Computed values

β-gallium(III) oxide (C2/m), gallium-site vacancy neighboring zirconium incorporated on the gallium sublattice (V_Ga–Zr_Ga), on the Ga site with 4 O neighbours at a mean 1.84 Å and the Ga site with 4 O neighbours at a mean 1.84 Å, net spin 1 μB at charge -1 and 0 μB at charge -2, in a metastable form at charge -1
functional: HISS
remark: it has rearranged away from the named sites; one charge is never the lowest (negative U); the host also self-traps holes; such barriers missed their lab check, and real ones can be far lower
Marcus capture barrier (hole capture at charge -2): 0.07 eV

amorphous indium gallium zinc oxide with an atomic ratio of In:Ga:Zn = 10:1:1, Zn atom (bonded to 4 O; 3.42 Å from the defect) at an O vacancy holding one H (charge -1; as H on metal; the missing O was bonded to 4 In; nearest metals In at 2.0 Å, In at 2.0 Å, In at 2.5 Å, In at 2.5 Å and Zn at 3.4 Å)
functional: LAK on r2SCAN geometries
remark: such values missed their lab check; a learned potential made the glass; it may ionize in a larger cell; metals trap two of the electrons, and in HSE06 such forms are almost never as stable as charge +1; the sign means little, as η is near 1
quadrupole coupling C_Q of ⁶⁷Zn: 14.7 MHz

the third transition state in the aqueous cleavage of the Si-O bond of Si(OSiH3)(OH)2-OH (a cluster model of SiO2) by HF with H3PO4, 3 further explicit waters, etchant at 1 mol/L, its parts already together, associative path; at this point: Si-O breaks
functional: ωB97M-V/SMD//B3LYP-D4
Si-O Wiberg bond order (bond to the leaving group): 0.23
intrinsic atomic orbital charge on the central Si: 1.95 e
intrinsic atomic orbital charge on the leaving O: -0.74 e

SiHBr3* dissociation to SiHBr2* + Br* at the (110) surface of tungsten
functional: optB88-vdW//rev-vdW-DF2
remark: not checked against measurements
reaction energy (each species adsorbed separately): -2.85 eV

non-crystalline In2O3, O atom (bonded to 4 In; 3.54 Å from the defect) at an O vacancy (charge +2; the missing O was bonded to 3 In; nearest metals In at 2.3 Å, In at 2.4 Å, In at 3.3 Å, In at 3.4 Å and In at 4.0 Å)
functional: LAK on r2SCAN geometries
remark: such values missed their lab check; a learned potential made the glass; includes a lasting rearrangement of the glass
quadrupole coupling C_Q of ¹⁷O: 2.51 MHz

initially clean Cu(111) surface with H at a coverage of 1.5 × 10¹⁴ cm⁻², recoil ejection of H from the surface, kick along the outward normal to the H atom, which has 3 H-Cu bonds to the surface and is outermost, 0.66 nm² cell at 0 K
functional: RPBE on r2SCAN geometries
remark: the same calculation in r2SCAN missed its lab check on differences between elements' cohesive energies
frozen-atom removal energy (to take neutral H far away with every atom frozen): 2.31 eV

clean C54-TiSi2(001) slab, C atom (in C3H8N; bonded to 2 H, N and C) of reacted Ti(NEtMe)4 (split into C9H24N3Ti (on Si and Ti) and C3H8N (on Ti)), coverage 0.64 per nm²
functional: RPBE ΔSCF on r2SCAN+rVV10 geometries
remark: not checked against measurements; the thin slab distorts; the surface is metastable, as it has a lower form; other products may be lower
core-level C 1s binding-energy shift (relative to C bonded to 2 H, N and C in gaseous Ti(NEtMe)4, after adding the adsorbate-free surface's work function): -1.54 eV

α-germanium, hydrogen interstitial neighboring a substitutional carbon dopant (H_i–C_Ge), at the measured lattice, charge 0, C3v symmetry, local vibrational mode: the highest of 4, mainly a stretch of C-H
functional: r²SCAN
share of the mode's kinetic energy (on the defect's H): 0.92
share of the mode's kinetic energy (on the defect's C): 0.08
angle of the motion from a ⟨111⟩ direction (for the defect's H): 0 degrees

uncoated TiN(100) substrate, ordered monolayer of the phosphonic acid C18H39O3P (R-PO(OH)2 → RPO3H* + ½ H2, R = octadecyl), 3.2 molecules per nm², 2 per cell
functional: BEEF-vdW on rev-vdW-DF2 geometries
remark: not checked against measurements
reaction energy per molecule (from the uncoated surface and the gas, negative if favourable): -3.79 eV
work function of the uncoated surface: 3.15 eV

MoP (P-6m2), N trapped at a vacancy of Mo
functional: r²SCAN
remark: not checked against measurements
log10 of the vacancies per host atom needed to trap half of the N (100 °C): -12.5
log10 of the vacancies per host atom needed to trap half of the N (400 °C): -7.2
log10 of the vacancies per host atom needed to trap half of the N (800 °C): -4.7

diamond (Fd-3m) with As on 3.12% of the C sites (5.5×10²¹ cm⁻³), periodic array of neutral dopants, at the undoped r2SCAN lattice, no spin-orbit coupling
functional: LAK on r2SCAN geometries
remark: not checked against measurements
Fermi level above the conduction band edge (undoped host with as many electrons in rigid bands): 0.633 eV
density of states at the Fermi level (undoped host with as many electrons in rigid bands): 1.5e+22 per eV per cm³

tetragonal SrTiO3 (I4/mcm), Sc on Ti's site, charge -1, atom: O with 1 Ti at 1.88 Å, 1 Sc at 2.04 Å and 4 Sr at 2.66 to 2.88 Å, 2.0 Å from the defect
functional: PBEsol ΔSCF on r2SCAN geometries
remark: such values missed their lab check
core-level O 1s binding-energy shift (relative to the same site in the perfect crystal): -0.08 eV
core-level O 1s binding-energy shift (relative to the mean over O's sites in the perfect crystal): -0.07 eV